First-principles data

Q: What does HSE06 ΔSCF on r²SCAN+rVV10 geometries give for a C atom (in a molecule with no bond to the surface; bonded to O and Co; one of 2 alike) of intact adsorbed CoCp(CO)2 on α-cristobalite SiO$_2$(101) with 4.9 Q³ silanols/nm² (coverage 0.61 per nm²) (remark: not checked against measurements)?
A: The core-level C 1s binding-energy shift (relative to C bonded to O and Co in gaseous CoCp(CO)2) is 0.37 eV.

Q: What does PBEsol ΔSCF on r²SCAN+rVV10 geometries give for a C atom (in C12H30HfN3; bonded to 3 H and C; one of 6 alike) of the adsorbed product of the step Si-H* + Hf(NEt2)4 → Si-Hf(NEt2)3* + HNEt2 on Si(100)-(2×1), with one H on each dimer atom (coverage 0.85 per nm²) (remark: not checked against measurements; the product may have lower forms)?
A: The core-level C 1s binding-energy shift (relative to C bonded to 3 H and C in gaseous Hf(NEt2)4) is -0.11 eV.

Q: What does PBEsol ΔSCF on r²SCAN+rVV10 geometries give for a C atom (bonded to 3 H and Si; one of 2 alike) of intact adsorbed SiMe2Cl2 on Ru(0001)-(2×2) with 0.25 ML of O in hcp sites (coverage 0.99 per nm²) (remark: not checked against measurements; at best metastable, as a reacted form is lower)?
A: The core-level C 1s binding-energy shift (relative to C bonded to 3 H and Si in gaseous SiMe2Cl2, after adding the adsorbate-free surface's work function) is -0.92 eV.

Q: What does RPBE ΔSCF on r²SCAN+rVV10 geometries give for a C atom (bonded to 3 H and Hf, and to 2 Mo of the surface) of intact adsorbed HfCp2Me2 on p(2×1)-O/Mo(110) (0.5 ML, threefold hollow) (coverage 0.89 per nm²) (remark: not checked against measurements; at best metastable, as a reacted form is lower)?
A: The core-level C 1s binding-energy shift (relative to C bonded to 3 H and Hf in gaseous HfCp2Me2, after adding the adsorbate-free surface's work function) is 1.07 eV.

Task: estimate the HSE06 ΔSCF on r²SCAN+rVV10 geometries result for a C atom (bonded to O and 2 C, and to O of the surface) of intact adsorbed hexafluoroacetylacetone (enol) on amorphous HfO$_2$ with 6.7 OH groups/nm² (coverage 0.84 per nm²) (remark: not checked against measurements; one small patch, and a learned potential made the glass; at best metastable, as a reacted form is lower; a bond of the surface opens).
Answer: ΔE$_B$(C 1s) vs. C bonded to O and 2 C in Hhfac(g) (heavy-neighbor distances 1.31, 1.36 and 1.52 Å) -0.75 eV

Q: What does r²SCAN ΔSCF on r²SCAN+rVV10 geometries give for a C atom (bonded to H and 2 O, and to N of the surface) of intact adsorbed HCOOH on clean (10$\bar{1}$0) surface of AlN (coverage 1.08 per nm²) (remark: not checked against measurements; at best metastable, as a reacted form is lower)?
A: The C 1s core-level binding energy shift ΔE$_B$ referenced to C coordinated by H and 2 O in the free HCOOH molecule is -3.10 eV, the initial-state part of the C 1s shift (relative to C bonded to H and 2 O in gaseous HCOOH) is -0.70 eV and the final-state (screening) part of the C 1s shift (relative to C bonded to H and 2 O in gaseous HCOOH) is -2.40 eV.

Task: estimate the r²SCAN ΔSCF on r²SCAN+rVV10 geometries result for a C atom (in C12H13Ru; bonded to H, 2 C and Ru; one of 5 alike) of reacted (benzene)(1,3-cyclohexadiene)ruthenium (split into C12H13Ru (on Al and Ru) and H (on Ru)) on clean (110) surface of RuAl (coverage 1.00 per nm²) (remark: not checked against measurements; other products may be lower).
Answer: core-level C 1s binding-energy shift (relative to C bonded to H, 2 C and Ru in gaseous Ru(C6H6)(chd), 1.42, 1.42 and 2.21 Å from its heavy neighbours, after adding the adsorbate-free surface's work function) -1.30 eV, initial-state part of the C 1s shift (relative to C bonded to H, 2 C and Ru in gaseous Ru(C6H6)(chd), 1.42, 1.42 and 2.21 Å from its heavy neighbours, after adding the adsorbate-free surface's work function) 1.00 eV and final-state (screening) part of the C 1s shift (relative to C bonded to H, 2 C and Ru in gaseous Ru(C6H6)(chd), 1.42, 1.42 and 2.21 Å from its heavy neighbours, after adding the adsorbate-free surface's work function) -2.30 eV

Task: estimate the PBEsol ΔSCF on HSE06 geometries result for a C atom (bonded to 4 Si at 1.82 to 1.88 Å; 1.8 Å from the defect's centre; 2.3 Å into the 4H-SiC from the interface) at a Si dangling bond (backed by three C) (charge 0; spin moment 1 μB; 0.8 Å into the 4H-SiC from the interface) in a stack of SiO$_2$/4H-SiC(11$\bar{2}$0) (remark: atoms' shifts narrowly missed their lab check; one small model of the interface; the mean of any spin-split line).
Answer: C 1s core-level shift relative to the same atom in the defect-free structure 0.05 eV

Task: estimate the HSE06 ΔSCF on r²SCAN+rVV10 geometries result for a C atom (in C9H24HfN3; bonded to 3 H, C and Hf) of the adsorbed product of the step Hf(NEtMe)4 → Hf(NEtMe)3* + NEtMe* on bare (0001) face of beta-Si$_3$N$_4$ (coverage 0.67 per nm²) (remark: not checked against measurements; the surface is metastable, as it has a lower form; the product may have lower forms).
Answer: C 1s CLS (ref.: C bonded to 3 H and 1 C in gaseous Hf(NMeEt)4) 1.56 eV

Q: What does r²SCAN ΔSCF on r²SCAN+rVV10 geometries give for a C atom (in C2H5; bonded to 2 H and C, and to Al of the surface) of reacted ZnEt2 (split into C2H5Zn (on Al) and C2H5 (on Al)) on pristine Al(111) (coverage 0.91 per nm²) (remark: not checked against measurements; other products may be lower)?
A: The core-level C 1s binding-energy shift (relative to C bonded to 2 H, C and Zn in gaseous ZnEt2, after adding the adsorbate-free surface's work function) is -2.27 eV, the initial-state part of the C 1s shift (relative to C bonded to 2 H, C and Zn in gaseous ZnEt2, after adding the adsorbate-free surface's work function) is 0.10 eV and the final-state (screening) part of the C 1s shift (relative to C bonded to 2 H, C and Zn in gaseous ZnEt2, after adding the adsorbate-free surface's work function) is -2.37 eV.

Q: What does HSE06 ΔSCF on r²SCAN+rVV10 geometries give for a C atom (bonded to 3 H and N; one of 4 alike) of intact adsorbed SiMe2(NMe2)2 on amorphous InGaZnO$_4$ with 6.9 OH groups/nm² (coverage 0.86 per nm²) (remark: not checked against measurements; one small patch, and a learned potential made the glass; the surface is metastable, as it has a lower form; a bond of the surface opens)?
A: The C 1s binding energy shift relative to C bonded to 3 H and one N in gas-phase SiMe2(NMe2)2 is -0.47 eV.

Q: What does r²SCAN ΔSCF on r²SCAN+rVV10 geometries give for a C atom (in C2F3O2; bonded to 2 O and C) of the adsorbed product of the step OH* + CF3COOH → O2CCF3* + H2O on hydroxylated α-Al2O3(0001), with 15.3 bridging OH per nm² (coverage 0.73 per nm²) (remark: not checked against measurements; the product may have lower forms; less sure, as electrons probably drifted into a level that the hole pulls down)?
A: The C 1s binding energy shift relative to C bonded to 2 O and C in gas-phase CF$_3$COOH is -3.00 eV and the final-state contribution to the C 1s core-level shift relative to C bonded to 2 O and C in gas-phase CF$_3$COOH is -1.60 eV.

Q: What does PBEsol ΔSCF on r²SCAN geometries give for the As$_{\mathrm{Si}}$–N$_{\mathrm{i}}$ center in 4H-SiC (4H polytype, charge 0, on the Si site with 4 C at 1.89 to 1.90 Å, atom: C with 1 N at 1.42 Å, 2 Si at 1.85 to 1.86 Å and 1 As at 1.88 Å, 1.4 Å from the defect) (remark: such values missed their lab check)?
A: The C 1s XPS chemical shift vs. the equivalent site in the defect-free crystal is 0.82 eV and the C 1s core-level shift with respect to the site-averaged pristine bulk value is 0.85 eV.